Calculated properties

* the transition state of the gas-phase protolysis RhF6 + H2O2 → Rh(OOH)F5 + HF, quartet path: ωB97X-D3(BJ) imaginary frequency magnitude 78 cm^-1, Hirshfeld charge of the first reactant fragment -0.32 e, N$_{α}$ − N$_{β}$ on the first reactant fragment 2.00
* the transition state of the gas-phase ligand exchange RuF5 + SiH3N(CH3)2 → Ru(N(CH3)2)F4 + SiH3F, quartet path: ωB97X-D3(BJ) imaginary frequency magnitude 138 cm^-1, Hirshfeld charge of the first reactant fragment -0.12 e, N$_{α}$ − N$_{β}$ on the first reactant fragment 2.96
* first-order saddle point on the gas-phase protolysis pathway from NbCl$_{5}$ + HBr to NbBrCl$_{4}$ + HCl, reaction path with spin multiplicity 1: ωB97X-D3(BJ) imaginary frequency magnitude 579 cm^-1, Hirshfeld charge of the first reactant fragment 0.01 e
* transition state of the gas-phase silylation Pt(MeCp)(CH3)3 + SiHCl3 → Pt(SiCl3)(MeCp)(CH3)2 + CH4, reaction path with spin multiplicity 1: ωB97X-D3(BJ) imaginary frequency magnitude 523 cm^-1, length of the additional Pt-H bond between the two reactants 1.54 Å, Mayer bond order of the additional Pt–H bond between the two reactants 0.60, length of the additional C-Si bond between the two reactants 2.71 Å, Mayer bond order of the additional C–Si bond between the two reactants 0.22, Hirshfeld charge of the first reactant fragment 0.02 e
* transition state for the gas-phase abstraction reaction HfF$_{4}$ + GeH$_{3}$ → HfF$_{3}$ + GeH$_{3}$F, reaction path with 2S+1 = 2: ωB97X-D3(BJ) imaginary frequency magnitude 39 cm^-1, length of the additional Hf-Ge bond between the two reactants 3.31 Å, Mayer bond order of the additional Hf–Ge bond between the two reactants 0.26, Hirshfeld charge of the first reactant fragment -0.31 e, N$_{α}$ − N$_{β}$ on the first reactant fragment 0.81
* first-order saddle point on the gas-phase protolysis pathway from IrCl(CO)$_{3}$ + H$_{2}$O$_{2}$ to Ir(OOH)(CO)$_{3}$ + HCl, reaction path with spin multiplicity 1: ωB97X-D3(BJ) imaginary frequency magnitude 56 cm^-1, Hirshfeld charge of the first reactant fragment -0.03 e
* the transition state of the gas-phase ligand exchange TaHCl4 + SiH4 → TaH2Cl3 + SiH3Cl, singlet path: ωB97X-D3(BJ) imaginary frequency magnitude 262 cm^-1, length of the additional Ta-Si bond between the two reactants 3.17 Å, Mayer bond order of the additional Ta–Si bond between the two reactants 0.20, Hirshfeld charge of the first reactant fragment 0.01 e
* saddle point for the gas-phase TiI4 + GeH4 → TiHI3 + GeH3I ligand-exchange reaction, on the singlet potential energy surface: ωB97X-D3(BJ) imaginary frequency magnitude 198 cm^-1, length of the additional Ti-Ge bond between the two reactants 3.31 Å, Mayer bond order of the additional Ti–Ge bond between the two reactants 0.17, Hirshfeld charge of the first reactant fragment -0.05 e
* the transition state of the gas-phase protolysis GeH2Cl2 + H2 → GeH3Cl + HCl, singlet path: ωB97X-D3(BJ) imaginary frequency magnitude 873 cm^-1, length of the additional Ge-H bond between the two reactants 1.88 Å, Mayer bond order of the additional Ge–H bond between the two reactants 0.20, Hirshfeld charge of the first reactant fragment -0.11 e
* saddle point for the gas-phase OsO$_{4}$ + SiH$_{2}$Cl$_{2}$ → OsO$_{3}$(SiH$_{2}$ClO)Cl addition, reaction path with spin multiplicity 1: ωB97X-D3(BJ) imaginary frequency magnitude 150 cm^-1, Hirshfeld charge of the first reactant fragment 0.13 e
* first-order saddle point on the gas-phase protolysis pathway from NiCl$_{2}$ + HI to NiClI + HCl, along the triplet reaction coordinate: ωB97X-D3(BJ) imaginary frequency magnitude 663 cm^-1, Hirshfeld charge of the first reactant fragment -0.07 e, N$_{α}$ − N$_{β}$ on the first reactant fragment 1.88
* first-order saddle point on the gas-phase protolysis pathway from RuO(NH$_{2}$)$_{2}$F$_{2}$ + NH$_{3}$ to RuO(NH$_{2}$)$_{3}$F + HF, reaction path with spin multiplicity 1: ωB97X-V imaginary frequency magnitude 560 cm^-1, Hirshfeld charge of the first reactant fragment -0.15 e
* the transition state of the gas-phase protolysis SiH3N(CH3)2 + CH3CH2OH → SiH3OCH2CH3 + HN(CH3)2, singlet path: ωB97X-D3(BJ) imaginary frequency magnitude 1146 cm^-1, Hirshfeld charge of the first reactant fragment 0.07 e
* gas-phase oxidative-addition TS for Ru(CH$_{2}$CHCH$_{2}$)$_{2}$ + CH$_{4}$ → RuH(CH$_{2}$CHCH$_{2}$)$_{2}$(CH$_{3}$), singlet pathway, elementary step 2 of 2: ωB97X-D3(BJ) imaginary frequency magnitude 697 cm^-1, Hirshfeld charge of the first reactant fragment 0.10 e
* the transition state of the gas-phase protolysis IrF6 + CH3CH2OH → Ir(CH3CH2O)F5 + HF, quartet path: ωB97X-D3(BJ) imaginary frequency magnitude 148 cm^-1, Hirshfeld charge of the first reactant fragment -0.38 e, N$_{α}$ − N$_{β}$ on the first reactant fragment 1.98
* transition state of the gas-phase ligand exchange PtH2(MeCp)(CH3) + BH3 → PtH3(MeCp) + BH2CH3, reaction path with spin multiplicity 1: ωB97X-D3(BJ) imaginary frequency magnitude 283 cm^-1, length of the additional Pt-B bond between the two reactants 2.38 Å, Mayer bond order of the additional Pt–B bond between the two reactants 0.30, Hirshfeld charge of the first reactant fragment 0.22 e
* first-order saddle point on the gas-phase protolysis pathway from Mo(OH)$_{3}$F$_{3}$ + H$_{2}$O to Mo(OH)$_{4}$F$_{2}$ + HF, reaction path with spin multiplicity 1: ωB97X-D3(BJ) imaginary frequency magnitude 118 cm^-1, Hirshfeld charge of the first reactant fragment 0.03 e
* the transition state of the gas-phase addition MoO2Cl2 + HCOOH → MoO(HCOO)(OH)Cl2, singlet path: ωB97X-D3(BJ) imaginary frequency magnitude 64 cm^-1, Hirshfeld charge of the first reactant fragment 0.07 e
* first-order saddle point on the gas-phase protolysis pathway from Ta(CH$_{3}$)$_{3}$Cl$_{2}$ + HI to Ta(CH$_{3}$)$_{3}$ClI + HCl, reaction path with spin multiplicity 1: ωB97X-D3(BJ) imaginary frequency magnitude 333 cm^-1, Hirshfeld charge of the first reactant fragment -0.03 e
* the transition state of the gas-phase ligand exchange BBr(CH3)2 + Al(CH3)3 → B(CH3)3 + Al(CH3)2Br, singlet path: ωB97X-D3(BJ) imaginary frequency magnitude 192 cm^-1, Hirshfeld charge of the first reactant fragment 0.14 e
* transition state of the gas-phase protolysis TaH3Cp2 + HCOOH → TaH2(HCOO)Cp2 + H2, reaction path with spin multiplicity 1: ωB97X-D3(BJ) imaginary frequency magnitude 598 cm^-1, length of the additional Ta-H bond between the two reactants 2.25 Å, Mayer bond order of the additional Ta–H bond between the two reactants 0.20, Hirshfeld charge of the first reactant fragment 0.31 e
* first-order saddle point on the gas-phase ligand-exchange pathway from Si(CH$_{3}$)$_{4}$ + GeH$_{4}$ to SiH(CH$_{3}$)$_{3}$ + GeH$_{3}$CH$_{3}$, reaction path with spin multiplicity 1: ωB97X-D3(BJ) imaginary frequency magnitude 444 cm^-1, length of the additional Si-Ge bond between the two reactants 2.72 Å, Mayer bond order of the additional Si–Ge bond between the two reactants 0.32, Hirshfeld charge of the first reactant fragment -0.07 e
* saddle point for the gas-phase AlCl2F + HCl → AlCl3 + HF protonolysis reaction, on the singlet potential energy surface: ωB97X-D3(BJ) imaginary frequency magnitude 663 cm^-1, Hirshfeld charge of the first reactant fragment -0.11 e
* transition state of the gas-phase oxidative addition IrCp(CO) + HBr → IrHCpBr(CO), along the triplet reaction coordinate: ωB97X-D3(BJ) imaginary frequency magnitude 20 cm^-1, Hirshfeld charge of the first reactant fragment 0.23 e, N$_{α}$ − N$_{β}$ on the first reactant fragment 1.39
* the transition state of the gas-phase protolysis Si(CH3)3(N(CH3)2) + CH3C(O)OH → Si(CH3)2(N(CH3)2)(OC(CH3)(O)) + CH4, singlet path: ωB97X-D3(BJ) imaginary frequency magnitude 1149 cm^-1, Hirshfeld charge of the first reactant fragment 0.11 e
* transition state of the gas-phase reaction Hf(CH3O)(MeCp)2(CH3) + SiH3NHSiH3 → Hf(N(SiH3)2)(CH3O)(MeCp)2 + CH4, singlet path; second reactant: a molecular model of an imide bridge; surface modeled: silicon nitride: ωB97X-D3(BJ) imaginary frequency magnitude 1067 cm^-1, Mayer bond order of the additional Hf–H bond between the two reactants 0.18, Hirshfeld charge of the first reactant fragment 0.13 e
* transition state of the gas-phase protolysis InCp + CH3CH2OH → In(CH3CH2O) + CpH, reaction path with spin multiplicity 1: ωB97X-D3(BJ) imaginary frequency magnitude 1029 cm^-1, Hirshfeld charge of the first reactant fragment 0.12 e
* first-order saddle point on the gas-phase protolysis pathway from Ru(OH)F$_{4}$ + H$_{2}$O to Ru(OH)$_{2}$F$_{3}$ + HF, reaction path with 2S+1 = 2: ωB97X-D3(BJ) (remark: spin-contaminated) imaginary frequency magnitude 628 cm^-1, Hirshfeld charge of the first reactant fragment -0.08 e, N$_{α}$ − N$_{β}$ on the first reactant fragment 0.99
* first-order saddle point on the gas-phase ligand-exchange pathway from W(CH$_{3}$)$_{6}$ + AlH$_{3}$ to WH(CH$_{3}$)$_{5}$ + AlH$_{2}$(CH$_{3}$), singlet pathway, elementary step 1 of 2: ωB97X-V imaginary frequency magnitude 70 cm^-1, Hirshfeld charge of the first reactant fragment 0.11 e
* the transition state of the gas-phase oxygen transfer Ir(C2H4)(acac) + N2O → IrO(C2H4)(acac) + N2, singlet path; acac: acetylacetonate: ωB97X-D3(BJ) (remark: spin-contaminated) imaginary frequency magnitude 1294 cm^-1, Ir–N bond length for the shorter additional bond between the two reactants 2.86 Å, MBO(Ir–N) for the shorter additional inter-reactant bond 0.15, Ir–N bond length for the longer additional bond between the two reactants 3.67 Å, MBO(Ir–N) for the longer additional inter-reactant bond 0.15, Hirshfeld charge of the first reactant fragment 0.07 e
* first-order saddle point on the gas-phase protolysis pathway from GaF$_{3}$ + PH$_{3}$ to Ga(PH$_{2}$)F$_{2}$ + HF, reaction path with spin multiplicity 1: ωB97X-D3(BJ) imaginary frequency magnitude 1088 cm^-1, Hirshfeld charge of the first reactant fragment -0.25 e
* transition state of the gas-phase oxidative addition Rh(Me-amd)(CO)2 + SiH2Cl2 → Rh(Me-amd)(SiH2Cl)Cl(CO)2, singlet path; Me-amd: N,N'-dimethylacetamidinate: ωB97X-D3(BJ) imaginary frequency magnitude 126 cm^-1, Hirshfeld charge of the first reactant fragment 0.24 e